First-principles data

Within DFT-LDA, the MoRu6Al5 (001) surface (space group Immm, #71) (19.0-Å-thick slab) is found to have an average DOS within approximately ±0.2 eV of the Fermi level of 0.573 states/eV per atom.
A (100) film of FePtNi (about 8 Å thick (on the ordered crystal's own axes), with Pd for the outermost Fe) was studied in MS-PBEl, where its average DOS within approximately ±0.2 eV of the Fermi level equals 0.684 states/eV per atom, its degree of spin polarisation around EF equals -51.29 % and its maximum local spin moment equals 3.157 μB.
The (110) surface of AmP (space group Fm-3m) (11.9 Å film) was studied in PBEsol+SOC, where its average DOS within approximately ±0.2 eV of the Fermi level equals 1.859 states/eV per atom, its maximum local spin moment equals 5.949 μB and its maximum absolute m_orb over all atomic sites equals 1.200 μB.
The (001) surface of Mo2VO6 (space group P42/mnm) (16.6 Å film) was studied in GGA-PBEsol, where its average DOS within approximately ±0.2 eV of the Fermi level equals 0.455 states/eV per atom, its degree of spin polarisation around EF equals 28.13 % and its maximum local spin moment equals 0.780 μB.
Within r²SCAN, a slab model of the (110) surface of CaLa (~10 Å thick ({100} of the parent cubic lattice), outermost Ca replaced by Ba) is found to have an average DOS within approximately ±0.2 eV of the Fermi level of 1.495 states/eV per atom.
Within DFT-LDA, the RhPd3As8 (0001) surface (space group R-3, #148) (3.5-Å-thick slab) is found to have an average DOS within approximately ±0.2 eV of the Fermi level of 0.437 states/eV per atom.
Within SG4, the (100) surface of Sc5Co2In4 (space group Pbam) (11.2 Å film) is found to have an average DOS within approximately ±0.2 eV of the Fermi level of 0.713 states/eV per atom.
Within r²SCAN, SrMgHfPt2 (space group I-4m2, #119) is found to have an average DOS within approximately ±0.2 eV of the Fermi level of 0.590 states/eV per atom.
Within DFT-LDA, Pd3Cu (space group P63/mmc, #194) is found to have an average DOS within approximately ±0.2 eV of the Fermi level of 1.169 states/eV per atom.
The (110) surface of CaMgYZn (space group P4mm) (5.0 Å film) was studied in HSE, where its average DOS within approximately ±0.2 eV of the Fermi level equals 0.457 states/eV per atom.
Sc2Zr3N4 (space group P-3m1) was studied in r2SCAN+D3(BJ)-ATM (remark: doubtful: the average over energy may be far from the value at the Fermi level itself, and can even change the other way), where its average DOS within approximately ±0.2 eV of the Fermi level equals 0.346 states/eV per atom.
Within HLE17, the Co2Si3 (0001) surface (space group P-3m1, #164) (4.6-Å-thick slab) (remark: doubtful: a missing or small moment may come from starting with too little spin, or none) is found to have an average DOS within approximately ±0.2 eV of the Fermi level of 0.662 states/eV per atom.